Q: What does optB88-vdW//r²SCAN+rVV10 give for the reaction [C4H9S]* + Hf(NMe2)4 → NMe2* + [C4H9S]Hf(NMe2)3 (Hf(NMe2)4 = tetrakis(dimethylamido)hafnium) at a full inhibitor layer of butanethiol (bound by BuSH → C4H9S* + ½ H2; 5.6 per nm²), less one molecule per cell, on pristine TiN(100) (1.78 nm² periodic slab model) (remark: not checked against measurements; from a constrained structure, not a true saddle; its electronic state is in doubt; the reference layer relaxed to a lower form)?
A: The activation energy from the adsorbed state is 3.51 eV.

Task: estimate the ωB97M-V//r²SCAN+rVV10 result for the etch step *Hf + *OH + HCl(g) → *Hf-Cl + H2O(g) (HCl turning OH into H2O; once the site has reacted with 1 HCl) on uncovered monoclinic HfO2 (-111) (in-plane supercell area: 1.31 nm2) (remark: not checked against measurements; a barrierless path may exist).
Answer: activation barrier relative to the adsorbed state 0.12 eV, E_TS relative to the separated reactants -0.31 eV and activation energy of the reverse reaction, measured from the adsorbed products 0.48 eV

Q: What does PBE0-D3(BJ) on r²SCAN+rVV10 geometries give for the reaction Si-O + H2O → Si-OH + H-O of one molecule with one Si-O bond in amorphous phase of Si2N2O (at the bond with the most stable TS found) (remark: barely checked against measurements; a learned potential made the glass; probably about 0.2 eV too low, to judge by coupled cluster on molecules; the attacked bond doesn't fully break)?
A: The barrier height from the molecule's lowest-energy configuration adjacent to the bond is 0.54 eV.

Q: What does RPBE//r²SCAN+rVV10 give for the etch step *TiCl2 + HCl(g) → *TiCl2-Cl + H (on 1 O) (HCl splitting its H-Cl bond) on chlorinated (110) face of rutile-phase TiO2 carrying 2.6 terminally bound and 2.6 bridge-bonded chlorine atoms per nm² (initial-state bond distances from one Ti at the site: 1.83, 1.84, 1.96 and 2.01 Å to O, 2.47 and 2.50 Å to Cl, surface cell of 1.15 nm²) (remark: not checked against measurements; a higher saddle may lie on the way; includes the strain of a crowded layer; sensitive to the slab's thickness; the saddle covers only a later part of the step)?
A: The activation barrier relative to the adsorbed state is 1.23 eV, the E_TS relative to the separated reactants is 1.40 eV and the overall activation energy, taken as the largest climb from any state to a later one is 1.40 eV.

Task: estimate the HSE06-D3(BJ)//r²SCAN+rVV10 with a CCSD(T) cluster correction result for the etch step (*Si)SiH2F + H2O(g) → *SiH + SiH2F(OH)(g) (H2O breaking the last Si-Si back bond) on Si(111), with one H on each top Si atom (1.15 nm² cell) (remark: r2SCAN+rVV10 missed its lab check on barriers).
Answer: activation barrier relative to the adsorbed reactants 1.37 eV, E_TS (relative to separated reactants) 1.19 eV, activation energy of the reverse reaction starting from the adsorbed products 2.27 eV and maximum energy increase from any state to any later state along the reaction path, counting desorption 1.37 eV

Task: estimate the ωB97M-V//r²SCAN+rVV10 result for the reaction Mo(CO)6 → Mo(CO)5* + CO on 4H-SiC(0001) slab with every top-layer silicon atom terminated by one OH group (0.98 nm² periodic slab model) (remark: r2SCAN+rVV10 missed its lab check on barriers; on the hexagonally stacked one of this polytype's two terraces).
Answer: activation energy from the adsorbed state 1.36 eV and apparent activation energy relative to the separated reactants 0.91 eV

Q: What does ωB97M-V//r²SCAN+rVV10 give for the reaction C2H5* → H* + C2H4(g) (β-hydride elimination; the group's β H atom goes to a surface Ga atom that is two bonds from its site) at two bonded surface atoms (Ga-C2H5 and N-H) on otherwise bare GaN(10-10) (1.32 nm² simulation cell) (remark: not checked against measurements)?
A: The E_act is 1.64 eV, the reverse reaction barrier relative to the adsorbed product state is 0.36 eV and the energetic span δE, max(E_j − E_i) with state j after state i, desorption included is 2.25 eV.

Q: What does r²SCAN+rVV10 give for the etch step (*O)3SiH + H2O(g) → (*O)2SiH(OH) + *OH (H2O breaking the Si-O back bond) on OH-terminated α-cristobalite SiO2(101) (4.9 single silanols/nm²) (in-plane supercell area: 1.63 nm2) (remark: this method missed its lab check on barriers)?
A: The activation barrier relative to the adsorbed state is 1.83 eV, the E_TS relative to the separated reactants is 1.17 eV and the activation energy of the reverse reaction is 0.80 eV.